Simulation summary

amorphous Ga-Zn oxide (Ga:Zn = 1:1), Zn atom (neighbours O at 1.92, 2.11 and 2.14 Å; H at 1.57 Å; nearest metal Ga at 2.85 Å; 1.57 Å from the defect) at an O vacancy holding one H (charge -1; as H on metal; the missing O was bonded to 1 Ga and 2 Zn; nearest metals Zn at 1.5 Å, Zn at 2.1 Å, Ga at 2.7 Å, Ga at 2.9 Å and Ga at 3.4 Å) / LAK ΔSCF on r²SCAN geometries (remark: not checked against measurements; a learned potential made the glass; metals trap two of the electrons; without the cell's charged background, about 0.2 eV higher per unit of positive charge) / Zn 2p BE shift vs. mean Zn BE of the defect-free film: 0.30 eV
amorphous In-Zn oxide (In:Zn = 1:3), Zn atom (neighbours O at 2.02, 2.04, 2.10, 2.11 and 2.13 Å; nearest metal Zn at 2.82 Å), defect-free, quenched sample 5 / r²SCAN ΔSCF (remark: not checked against measurements; a learned potential made the glass) / Zn 2p BE shift vs. mean Zn BE of the defect-free film: 0.01 eV
a-InGaZnO (In:Ga:Zn = 1:2:1), Zn atom (neighbours O at 1.88, 1.90, 1.94 and 2.20 Å; nearest metal Ga at 2.83 Å; 3.06 Å from the defect) at interstitial H (charge +1; as a hydroxyl; nearest metals Ga at 2.4 Å, Ga at 2.8 Å, Ga at 2.8 Å, Zn at 2.8 Å and Ga at 2.9 Å) / r²SCAN ΔSCF (remark: not checked against measurements; a learned potential made the glass; includes a lasting rearrangement of the glass; without the cell's charged background, about 0.2 eV higher per unit of positive charge) / Zn 2p BE shift vs. mean Zn BE of the defect-free film: -0.37 eV